Computed values

Crystal	Symmetry	System	Method	Remark	Result
TiSiC$_{2}$	Pmc2$_{1}$	-	WC	-	calculated bandgap 0.54 eV
(100)-oriented Na$_{2}$Fe$_{2}$OSe$_{2}$ surface	I4/mmm	10.0 Å film	HSE12s	-	magnetic moment 1.13 μ_B/atom
Y$_{4}$CuZn$_{2}$Ga	R$\bar{3}$m	-	MACE-MPA-0 (machine-learned potential)	-	polycrystalline shear modulus in the Voigt-Reuss-Hill approximation 34.26 GPa; Young's modulus (Voigt–Reuss–Hill average) 87.22 GPa; stiffness matrix element C11 114.8 GPa; stiffness matrix element C12 42.56 GPa; stiffness matrix element C13 36.05 GPa; stiffness matrix element C33 117.7 GPa
(010)-oriented CdZnSeTe surface	Cc	17.2 Å film	PET-OMAD-S (machine-learned potential)	-	surface energy σ 0.31 J/m^2
In$_{2}$HfO$_{5}$	Cmcm	-	DFT-PBEsol	-	formation enthalpy -2.29 eV per atom
TaTiW$_{4}$Re$_{8}$	Amm2	-	MACE-MPA-0 (machine-learned potential)	-	cell volume per atom 15.5 Å3/atom
Cu$_{2}$Cr$_{3}$AsS$_{8}$	R$\bar{3}$m	neutral sulfur monovacancy (next to 3 Cr and 1 Cu), 28-atom cell	HISS	-	total magnetization of the cell 16.23 Bohr magnetons; largest on-site spin moment 2.897 Bohr magnetons
(110)-oriented Ni$_{8}$P surface	I4/mmm	10.3 Å film	DFT-PBEsol	-	surface energy σ 2.70 J/m^2
(100)-oriented Sc$_{5}$In$_{2}$Al surface	I4/mmm	11.1 Å film	DFT (LDA)	doubtful: it includes the strain energy of another functional's geometry	surface energy σ 1.39 J/m^2
B$_{3}$P$_{2}$As	Pmm2	neutral boron monovacancy (site 3 of 4), 24-atom cell, from the pure elements	MS2	doubtful: it includes the strain energy of another functional's geometry	energy of formation 3.46 eV
Fe4Al3	I4/mmm	(001) surface, 9.8 Å film	DFT-PBEsol	-	surface energy σ 1.25 J/m^2
(100)-oriented Ni$_{2}$ZrGe$_{2}$ surface	P4/nmm	3.8 Å film	DFT-PBEsol	-	near-Fermi-level density of states (DOS, window half-width ≈ 0.2 eV) 0.912 states/eV per atom